Computed values

Calculations on Ta3NbW2 (P4/mmm) with HISS yield a lowest zone-centre optic mode frequency (negative when imaginary) of 58.26 1/cm.